First-principles data

crystal, space group, case, method, remark, result
(001)-oriented W2Mo surface, I4/mmm, 18.9 Å film, WC, doubtful: it includes the strain energy of another functional's geometry, surface energy σ 4.46 J m⁻²
CoNiGeSi, P21/m, "(010) surface, 9.7 Å film", r2SCAN, doubtful: it includes the strain energy of another functional's geometry, surface energy σ 1.94 J m⁻²
VReSi4, C2/m, "(100) surface, 3.9 Å film", PBEsol, -, calculated energy band gap 0.00 eV
Rb4AgFeF8, C2/m, "neutral antisite Ag on the Rb sublattice (Ag(Rb)) (site 1 of 2), 28-atom cell", PBEsol, not the ground state; doubtful, calculated widest band gap in the vicinity of the Fermi level 0.596 eV
(001)-oriented Ni3Sn2Sb2 surface, C2/m, 15.1 Å film, vdW-DF-cx, -, electronic density of states near the Fermi level (within about 0.2 eV) 0.449 states/eV per atom
ScIn3O6, Cm, -, PBEsol, -, formation energy per atom -2.09 eV per atom
YAl2N3, Cmc21, -, PBEsol, -, unit-cell parameter a 10.12 Å; cell length b 5.747 Å; lattice constant c 5.106 Å
RbKW2O6, Fm-3m, -, PBEsol, -, bulk modulus K 219 GPa
Ga3AlO6, Cm, "Sn substituting for Ga (site 3 of 3), 1 in 9", PBE+D3(BJ), doubtful: it includes the strain energy of another functional's geometry, ΔE_sub 3.04 eV
HfTiZrNbO8, P2, -, SevenNet-l3i5 (machine-learned potential), -, bulk modulus K 166 GPa
NbReSi, P31m, -, LAK, -, electronic density of states near the Fermi level (within about 0.4 eV) 0.528 states/eV per atom
ScN, Fm-3m, "neutral interstitial N (N(i)), 32-atom cell, N-rich", LDA, -, formation enthalpy 3.60 eV